Simulation summary

Task: estimate the r2SCAN ΔSCF on r2SCAN+rVV10 geometries result for a C atom (in a molecule with no bond to the surface; bonded to 3 H and Hf) of intact adsorbed Hf(MeCp)2Me(OMe) on silanol-terminated SiO2 (α-cristobalite, (101) face) with 4.9 single ≡Si–OH sites per nm² (coverage 0.61 per nm²) (remark: its lab check passed, but had no case like this).
Answer: core-level C 1s binding energy (from the vacuum level of the adsorbate-free surface, calibrated to one measured line) 288.49 eV